{"formula": "Pd3TeSSe4", "sg": "P3m1", "case": "+0.5% biaxial strain in the (0001) plane", "xc": "rev-vdW-DF2", "computed Eg [eV]": 0.00}
{"formula": "C10H8N2S", "sg": "P-1", "case": "pressurized to 1.5 GPa", "xc": "r2SCAN+D3(BJ)-ATM", "electron effective mass [m_e]": 2.40}
{"formula": "PtPd2Ni6", "sg": "C2/m", "case": "on the lattice of PtPd2Cu6", "xc": "PBEsol", "total magnetic moment per atom [Bohr magnetons per atom]": 0.59}
{"formula": "AlTiN2", "sg": "P3m1", "xc": "r²SCAN", "average DOS within approximately ±0.4 eV of the Fermi level [states/eV per atom]": 0.434}
{"formula": "Mn3Se4", "sg": "P63/m", "case": "spins ferromagnetic", "xc": "SCAN", "total magnetic moment per atom [Bohr magnetons per atom]": 1.86}
{"formula": "Ta2HfGe2", "sg": "P4/mbm", "case": "under uniaxial strain of -2% in the [110] direction", "xc": "r²SCAN", "length of lattice vector a [Å]": 6.896, "unit-cell edge length c [Å]": 3.561, "volumetric mass density [g/cm^3]": 13.45, "average distance from each atom to its closest neighbor [Å]": 2.618, "minimum first-shell coordination distance d_min of Ta [Å]": 2.631, "longest Ta bond length in the first coordination shell [Å]": 2.744}
{"formula": "Sn3Te4", "sg": "C2/m", "xc": "HSE06", "ΔHf [eV/atom]": -0.22}
{"formula": "NiPtZr2", "sg": "P2_1/m", "xc": "PET-OMat-S (machine-learned potential)", "ΔHf [eV/atom]": -0.79}
{"formula": "WCeO4", "sg": "C2/c", "xc": "PBEsol", "total magnetic moment per atom [Bohr magnetons per atom]": 0.16}
{"formula": "ordered RbCuS0.5Te0.5", "sg": "Amm2", "xc": "r²SCAN", "remark": "doubtful", "orientationally averaged effective hole mass (harmonic average) [m_e]": 0.605}
{"formula": "RhZnSi2", "sg": "P4/nmm", "case": "+4.5% axial strain along [010] at fixed cross-section", "xc": "HSE06", "computed Eg [eV]": 0.00}
{"formula": "TiW2Te6", "sg": "P-6m2", "xc": "PET-OMat-S (machine-learned potential)", "remark": "doubtful: it includes the strain energy of another functional's geometry", "ΔHf [eV/atom]": -0.24}
{"formula": "Fe3W2Sb", "sg": "P6_3/mmc", "xc": "GAM", "total magnetic moment per atom [Bohr magnetons per atom]": 1.24}
{"formula": "PrSCl", "sg": "P4/nmm", "xc": "HSE06", "computed Eg [eV]": 1.70}
{"formula": "Rb2PdH6", "sg": "Fm-3m", "case": "+1% biaxial strain in the (001) plane, other dimensions held", "xc": "PBEsol0", "computed Eg [eV]": 5.19}
{"formula": "Pt3VSe5Te3", "sg": "P3m1", "xc": "PBEsol+DMFT", "largest lasting magnetic moment of any d shell in the paramagnetic regime [μ_B]": 2.166, "largest equal-time local magnetic moment of any d shell [μ_B]": 2.597}